interstitial H in amorphous In-Sn-Zn-O with an In:Sn:Zn atomic ratio of 1:1:1, in charge state -1, bonded as H–O(Zn)3 with O–Zn distances 1.92, 2.10, 2.13 Å, next O 1.95 Å from H / r²SCAN (remark: a learned potential made the glass; this method's wavenumbers just missed their lab check) / harmonic wavenumber of the O–H stretching mode: 3397 cm⁻¹ / d(O–H): 0.984 Å / net atomic charge of H from Bader analysis: 0.60 e
interstitial H in amorphous In-Si-O with an In/Si atomic ratio of 14/1, in charge state -1, bonded as H–O(In)3 with O–In distances 2.11, 2.22, 2.58 Å, next O 1.6 Å from H / r²SCAN (remark: a learned potential made the glass; this method's wavenumbers just missed their lab check) / harmonic wavenumber of the O–H stretching mode: 3085 cm⁻¹ / d(O–H): 0.996 Å / net atomic charge of H from Bader analysis: 0.62 e
interstitial H in amorphous Ga-Sn-Zn-O with an Ga:Sn:Zn atomic ratio of 1:2:4, q = +1, O–H group with O–Zn = 1.94, 2.03 Å and H···O = 2.41 Å to the next O / r²SCAN (remark: a learned potential made the glass; this method's wavenumbers just missed their lab check) / harmonic wavenumber of the O–H stretching mode: 3702 cm⁻¹ / d(O–H): 0.969 Å / net atomic charge of H from Bader analysis: 0.59 e
interstitial H in amorphous In2O3 (in cells of 150 atoms), q = +1, O–H group with O–In = 2.09, 2.14 Å and H···O = 1.62 Å to the next O / r²SCAN (remark: a learned potential made the glass; this method's wavenumbers just missed their lab check) / harmonic wavenumber of the O–H stretching mode: 2876 cm⁻¹ / d(O–H): 1.007 Å / net atomic charge of H from Bader analysis: 0.60 e
interstitial H in amorphous In-Ga-Mg-O with an In:Ga:Mg atomic ratio of 1:1:1, q = +1, hydroxyl site: O coordinated by Ga (1.96 Å), In (2.14 Å), In (2.28 Å), next O 1.57 Å away from H / r²SCAN (remark: a learned potential made the glass; this method's wavenumbers just missed their lab check) / harmonic wavenumber of the O–H stretching mode: 2892 cm⁻¹ / d(O–H): 1.005 Å / net atomic charge of H from Bader analysis: 0.62 e